## substitutional Nb on a top-layer Si site of the Si/Ti-terminated C54 TiSi2(131) surface, a < b < c setting
rev-vdW-DF2 results
h_Nb above the clean-surface top atomic plane: -0.06 angstrom
off-center displacement of Nb: 0.12 angstrom
distance from the niobium atom to its nearest titanium neighbor: 2.57 angstrom
distance from the niobium atom to its nearest silicon neighbor: 2.64 angstrom
net Bader charge of Nb: 0.14 e
maximum host-atom displacement: 0.14 angstrom

## substitutional Nb at a site 4.6 Å below the Ta(110) surface
rev-vdW-DF2 results
h_Nb above the clean-surface top atomic plane: -4.58 angstrom
off-center displacement of Nb: 0.01 angstrom
distance from the niobium atom to its nearest tantalum neighbor: 2.85 angstrom
net Bader charge of Nb: 0.08 e
maximum host-atom displacement: 0.02 angstrom

## substitutional Nb at the Si site 4.2 Å below the Si-terminated (011) surface of MnP-type RhSi, cell edges b₀ < a₀ < c₀
rev-vdW-DF2 results
remark: a whole plane shifted sideways, so it may depend on the slab's size
h_Nb above the clean-surface top atomic plane: -4.24 angstrom
off-center displacement of Nb: 0.57 angstrom
distance from the niobium atom to its nearest rhodium neighbor: 2.44 angstrom
distance from the niobium atom to its nearest silicon neighbor: 2.83 angstrom
net Bader charge of Nb: 1.36 e
maximum host-atom displacement: 0.62 angstrom